DFT results

r2SCAN predicts that Mn4PdAu in P4/mmm has a largest atomic moment of 3.98 μB, a magnetisation of 0.00 T, a size of the spin polarisation at Fermi level of 0.0 % and a lead of parallel spins over the best other order of -333 meV per magnetic atom. r2SCAN+D4 gives SbPO3F2 in P1 a density of 3.83 g/cm³.